At the DFT (PBE) level, Rb2TiSe3 (space group Cmcm) shows a density of 3.79 g/cm^3 and a cohesive energy of the solid of 3.70 eV atom⁻¹. At the r²SCAN+rVV10 level, Ca3YSb3 (space group R3c) shows a density of 4.63 g/cm^3, a decomposition energy ΔEd (compound minus competing phases) of -29 meV atom⁻¹ and a cohesive energy of the solid of 4.07 eV atom⁻¹. According to r²SCAN+U+rVV10, Cs3MgMn2Cl9 (space group R3m) has a density of 3.47 g/cm^3 and a decomposition energy ΔEd (compound minus competing phases) of 2 meV atom⁻¹. According to DFT (r2SCAN), Cs2HfW(CN)6 (space group Fm-3m) has a density of 4.14 g/cm^3 and a cohesive energy of the solid of 6.07 eV atom⁻¹. At the r²SCAN+U level, FeMo2O7 (space group P2_1/c) shows a density of 3.19 g/cm^3. According to r²SCAN+rVV10, MgSn2Cl6 (space group R-3) has a density of 3.30 g/cm^3 and a cohesive energy of the solid of 3.37 eV atom⁻¹. According to DFT (r2SCAN), CaMgCu2P2 (space group P-3m1) has a density of 4.20 g/cm^3, a decomposition energy ΔEd (compound minus competing phases) of 31 meV atom⁻¹ and a cohesive energy of the solid of 3.81 eV atom⁻¹. At the DFT (r2SCAN) level, Na2GaAlTe4 (space group I-42m) shows a density of 4.63 g/cm^3, a decomposition energy ΔEd (compound minus competing phases) of 13 meV atom⁻¹ and a cohesive energy of the solid of 2.98 eV atom⁻¹. According to r²SCAN+D4, Hg5Al2I2Cl6 (space group P-1) has a density of 5.37 g/cm^3 and a decomposition energy ΔEd (compound minus competing phases) of 40 meV atom⁻¹. At the r²SCAN+rVV10 level, BiSeI (space group Pnma) shows a density of 6.97 g/cm^3, a decomposition energy ΔEd (compound minus competing phases) of -20 meV atom⁻¹ and a cohesive energy of the solid of 2.73 eV atom⁻¹. Experiment gives it a density of 7.16 g/cm³ (298 K, X-ray). At the r²SCAN+U level, CoCr(BO3)2 (space group R-3) shows a density of 4.58 g/cm^3. According to DFT (r2SCAN), NaAl2H7 (space group Imma) has a density of 1.38 g/cm^3 and a cohesive energy of the solid of 2.60 eV atom⁻¹. According to r²SCAN+U, KCo2F6 (space group F-43m) has a density of 3.66 g/cm^3 and a decomposition energy ΔEd (compound minus competing phases) of 35 meV atom⁻¹. According to r²SCAN+U, Cu2NiAlO4 (space group P2/m) has a density of 5.59 g/cm^3 and an electronic density of states at the Fermi level N(EF) of 0.248 per eV per atom. According to DFT (r2SCAN), TiFeCoGe (space group F-43m) has a density of 7.99 g/cm^3, a decomposition energy ΔEd (compound minus competing phases) of 76 meV atom⁻¹, a cohesive energy of the solid of 4.87 eV atom⁻¹ and an electronic density of states at the Fermi level N(EF) of 0.27 per eV per atom. According to DFT (r2SCAN), YThFe4Ge2Si2 (space group P4/mmm) has a density of 7.38 g/cm^3, a cohesive energy of the solid of 5.08 eV atom⁻¹ and an electronic density of states at the Fermi level N(EF) of 0.258 per eV per atom.